First-principles data

Q: What does ωB97M-V//r²SCAN+rVV10 give for diethyl disulfide adsorbed on a-SiO₂ (4.1 OH/nm²) (1.45 nm² supercell) (remark: not checked against measurements; one patch of a glass that a learned potential made; the slab has a lower form)?
A: The molecular adsorption energy (negative if bound) is -1.06 eV.